Simulation summary

The reaction N-H* + HfCl4 → N-HfCl3* + HCl on a-Si2N2O with NH2, OH and NH surface densities of 1.7, 3.4 and 3.4 nm⁻² (cell footprint 1.18 nm², gas pressure set to 10 Pa) was studied in transition-state theory on rev-vdW-DF2//r2SCAN+rVV10 (remark: this method missed its lab check on sticking probabilities; a lower path may exist; includes a surface proton's move; its edge-sharing tetrahedra may be unusually reactive; one patch of a glass that a learned potential made; the slab has a lower form; with estimated vibrations), where its log10(k/s⁻¹) from the adsorbed state at 250 °C equals -2.5.
Within B3LYP-D4/C-PCM, the second intermediate in the aqueous cleavage of the Si-N bond of Si(NHSiH3)2(NH2)-NH2 (a cluster model of silicon nitride) by OH⁻ (3 further explicit waters, etchant at 1 mol/L, associative path; at this point: adduct) is found to have a Si–N distance to the leaving group of 2.207 Å, a Si–O distance to the incoming group of 1.662 Å and an angle between the newly formed bond and the leaving-group bond of 85 deg.
wurtzite-type Ga0.75Sc0.25N with gadolinium substituted on 12.5% of the cation sites (fully relaxed, single Ga30Sc12Gd6N48 SQS, single domain) was studied in r²SCAN (remark: the same calculation in r2SCAN+rVV10 missed its lab check), where its d33 equals 17.6 pm/V, its d31 equals -6.9 pm/V, its d15 equals -3.3 pm/V and its clamped-film piezoelectric coefficient d33,f along c equals 9.73 pm/V.
Zn-Si co-doped wurtzite AlN with 8.33% Zn and 8.33% Si on the cation sites ((0001) growth plane, +3% biaxial strain, disorder represented by a single quasi-random Al40Zn4Si4N48 supercell) was studied in r²SCAN (remark: the same calculation in r2SCAN+rVV10 missed its lab check), where its thickness-extensional coupling factor squared, k_t² equals 12.6 %.
Pd on Si's site in β-Si3N4 (P63/m) (in its lowest form at each charge) was studied in HSE (remark: the supercell may bias an open shell's anisotropy; not checked against measurements), where its lowest principal elastic dipole moment at charge -2 and EF = Ev (positive sign: defect expands the lattice) equals 14.0 eV, its elastic dipole tensor, middle principal component, q = -2, EF at VBM, positive if the defect expands the lattice equals 22.5 eV and its maximum principal elastic dipole, charge -2, EF − E_VBM = 0 (positive for expansion) equals 29.5 eV.
TiCp adsorbed on Si-terminated TiSi(210) (axes b < c < a) was studied in rev-vdW-DF2, where its nearest surface Si distance from adsorbate Ti equals 2.43 Å, its shortest adsorbate-surface Ti-Ti bond length equals 2.94 Å, its longest Ti-C bond length in the adsorbate equals 2.38 Å and its longest intra-adsorbate C-C bond length equals 1.44 Å.
Within GGA-PBEsol, ferroelectric orthorhombic (Pca2_1) Hf0.5Zr0.5O2 with 1.56% uncompensated oxygen vacancies (per O site) (uniform cation-plane-crossing switching path through Pbcm (oxygen crosses), (001) film, ε_biax = -2%, one quasirandom Hf16Zr16O63 cell) (remark: not checked against measurements) is found to have a ferroelectric switching barrier of 123.5 meV per formula unit, an energy of the switched state relative to the initial state, with the dopant sites unchanged of 0.0 meV per formula unit and a half of the polarisation reversal 2P_s along the c-axis of 65.3 μC/cm2.
An In atom (with a share of the trapped electrons; neighbours O at 2.13, 2.14, 2.14 and 2.21 Å; nearest metal Zn at 2.66 Å; 2.18 Å from the defect) at an O vacancy (charge 0; the missing O was bonded to 1 In and 3 Zn; nearest metals Zn at 1.6 Å, Zn at 1.7 Å, In at 2.2 Å, Zn at 2.6 Å and Zn at 3.1 Å) in amorphous In-Zn oxide (In:Zn = 1:5) was studied in r2SCAN ΔSCF (remark: not checked against measurements; a learned potential made the glass), where its In 3d BE shift vs. mean In BE of the defect-free film equals -0.30 eV.
Within r²SCAN, a Zn atom (neighbours O at 1.91, 1.97, 2.11, 2.31 and 2.41 Å; nearest metal Ga at 2.86 Å) in amorphous InGaZnO_x (In/Ga/Zn molar ratio 1/4/1) (defect-free, melt-quenched sample 1) (remark: not checked against measurements; a learned potential made the glass) is found to have an initial-state Zn 1s core-level shift (CLS) from the mean Zn binding energy in the defect-free film of 0.63 eV.
Within ωB97X-D3(BJ), gaseous MoMeCl3⁻ (quartet, anion of: trichloro(methyl)molybdenum) is found to have a stockholder (Hirshfeld) charge on Mo of 0.43 e, a q_Hirshfeld(CH₃) of -0.26 e, a minimum Hirshfeld atomic charge q(Cl) of -0.41 e, a highest net charge on an individual chlorine atom from Hirshfeld population analysis of -0.35 e, a Mo Hirshfeld spin population of 2.55 and a methyl Hirshfeld spin population of 0.06.
a free-standing (011) film of 8 cation layers cut from polar orthorhombic (Pca21) ZrO2 (polar axis c, with 4 H2O taken up on each face per 38 Å² cell) was studied in one-shot HSE06 on r2SCAN+rVV10 orbitals and geometries (remark: this method missed its lab check; some molecules are loosely bound and turn easily; sensitive to the arrangement of H; the k-mesh can miss a band edge), where its ionization energy from the bulk VBM at the positive polar surface equals 6.60 eV and its bulk-referenced ionization potential of the negatively polarized surface equals 7.47 eV.
Within r²SCAN, a Zn atom (neighbours O at 1.89, 1.93, 2.02 and 2.20 Å; H at 1.75 Å; nearest metal Ga at 2.96 Å; 1.75 Å from the defect) at interstitial H (charge 0; as H on metal; nearest metals Zn at 1.8 Å, Zn at 2.3 Å, In at 3.2 Å, Ga at 3.2 Å and In at 3.3 Å) in a-InGaZnO4 (remark: a learned potential made the glass; the structure isn't a minimum in HSE06; the isotropic part lacks core polarization; this form is never the stable one in HSE06) is found to have a ⁶⁷Zn isotropic hf coupling of -69.2 MHz, a smallest-magnitude principal value of the ⁶⁷Zn hyperfine tensor of -44.9 MHz, a principal value of A(⁶⁷Zn) with the second-largest magnitude of -72.5 MHz and a principal ⁶⁷Zn hyperfine coupling constant of largest magnitude of -90.4 MHz.
N on O's site in amorphous In-Ga-Zn oxide (In:Ga:Zn = 10:1:1) (at an O site originally bonded to In at 2.08 Å, Zn at 2.09 Å, In at 2.11 Å, In at 2.52 Å, Fermi level at the conduction band minimum, against ½N2 and ½O2) was studied in HSE (remark: a learned potential made the glass; not checked against measurements, and a related check on crystals missed; one site in one model; may include the glass's own relaxation), where its E_f (q = +1) equals 5.06 eV and its E_f (q = -1) equals 4.26 eV.
Within r2SCAN+rVV10, AlF3 adsorbed on hydroxylated α-Al2O3(0001), with 15.3 bridging OH per nm² (coverage 0.73 per nm², intact) (remark: not checked against measurements; counts from the monomer, though the vapour can be largely dimers) is found to have an E_ads (negative for stable adsorption) of -2.88 eV.
the CHCCHCO/Rh(111) adsorption system was studied in rev-vdW-DF2 (remark: this method missed its lab check), where its adsorption energy (negative values indicate binding) equals -4.12 eV and its formation energy referenced to gas-phase CH4, H2O and H2 equals 4.46 eV.
Within r2SCAN + T-matrix and Boltzmann transport, magnesium-site gadolinium in B1 magnesium oxide (charge state +1, free-carrier scattering neglected, defect concentration 1 × 10²⁰ cm⁻³) (remark: this method missed its lab check on dopants that give free carriers; the defect's scattering is probably a little low) is found to have a mode-averaged phonon-defect scattering rate at ν = 2 THz of 3.8 ns⁻¹, a mode-averaged phonon-defect scattering rate at ν = 3 THz of 49 ns⁻¹, a mode-averaged phonon-defect scattering rate at ν = 4 THz of 450 ns⁻¹, a mode-averaged phonon-defect scattering rate at ν = 6 THz of 91 ns⁻¹, a mode-averaged phonon-defect scattering rate at ν = 8 THz of 100 ns⁻¹ and a mode-averaged phonon-defect scattering rate at ν = 12 THz of 200 ns⁻¹.